a P vacancy near the interface of Al2O3 on In-terminated InP(001), 1.9 Å into the InP from interface 2, the lower cation-terminated (001) face of InP against Al2O3, at a site bonded to 4 In by HSE06 (remark: one site in one model; this method missed its lab check) -> isotropic In-115 hyperfine coupling constant of the atom with the largest spin density, charge state 0 5155.4 MHz